DFT results

Crystal, Space group, Case, Functional, Remark, ²⁹Si Fermi contact term [MHz], Silicon-29 dipolar hyperfine coupling constant (A∥ − A_iso)/2 [MHz]
4H-silicon carbide, No. 186, "Cl–vacancy complex (Cl_C–Vac_Si), 4H polytype, charge 0, spin 1/2, on the hexagonal site of C and the quasi-cubic site of Si, about C1 symmetry, nucleus: Si with 4 C at 1.84 to 1.90 Å, 1.84 Å from the atom with the most spin, the higher in isotropic coupling's size of 2 such", HSE06 hybrid DFT, the isotropic part lacks core polarization, 29.6, 0.51
diamond cubic Si, Fd-3m, "interstitial Os, charge +1, spin 1/2, about D2d symmetry, nucleus: Si with 4 Si at 2.36 to 2.40 Å and 1 Os at 2.71 Å, 2.71 Å from the atom with the most spin, mean of 4 alike", PBEsol on HSE06 geometries, sensitive to the k-mesh; the isotropic part lacks core polarization, 3.72, 0.39
β-silicon nitride, No. 176, "Ga substituting for Si (Ga_Si), charge 0, spin 1/2, about Cs symmetry, nucleus: Si with 4 N at 1.69 to 1.75 Å, 4.45 Å from the atom with the most spin, mean of 2 alike", DD-PBE0 on HSE06 geometries, the isotropic part lacks core polarization, 1.26, -0.13
low quartz (silica), -, "Na interstitial defect (Na_i), charge 0, spin 1/2, about C1 symmetry, nucleus: Si with 4 O at 1.69 to 1.76 Å, with the most spin", PBEsol on HSE06 geometries, this charge is never the stable one; the isotropic part lacks core polarization, -1062, -37.1